First-principles data

compound	space group	system	functional	remark	result
WCr3N4	P-6m2	(11-20)-plane biaxial strain: -2.4%	DFT-PBEsol	doubtful	mean density of states in a window of roughly ±0.2 eV centred on E_F 0.649 states/eV per atom
Cu	Cmcm	-	DFT-PBE	-	mean density of states in a window of roughly ±0.2 eV centred on E_F 0.300 states/eV per atom; average Fermi velocity 10.11 10⁵ m/s